Simulation summary

DFT (r2SCAN) run on AuSbF₆ (space group Fm-3m) finished: theoretical density = 4.31 g/cm3
DFT (r2SCAN) run on SnCu₄Sc (space group F-43m) (remark: elastically unstable) finished: theoretical density = 7.95 g/cm3
DFT (r2SCAN) run on TaTiC (space group P3m1) finished: theoretical density = 9.93 g/cm3
DFT (r2SCAN) run on Sc2Pt3 (space group Fdd2) finished: theoretical density = 12.9 g/cm3